Compound, Space group, Case, Functional, Remark, Electron affinity [eV]
Ba2Si, Pnma, "(001) surface, 10.0 Å film", WC, -, 1.89
orthorhombic perovskite NaFeF3, -, "(001) slab, 8.1 Å film", r²SCAN, -, 2.80
monoclinic Tl2ReBr6, #12, "ultrathin sheet, 2 layers", LDA, not the ground state, 5.28
orthorhombic CsVO3, #57, "(010) slab, 18.2 Å film", r²SCAN, -, 2.95
monoclinic ordered Ga1.5Al0.5NAs, #8, "(010) slab, 5.3 Å film", r²SCAN, -, 4.24
trigonal Ba2SeH2, #164, "(10-11) slab, 17.3 Å film", r²SCAN, -, 0.53
orthorhombic TiVO4, #26, "(110) slab, 10.4 Å film", HSE, -, 4.72
trigonal MgPb2S2Se, #156, "(11-20) slab, 8.1 Å film", GGA-PBEsol, -, 3.41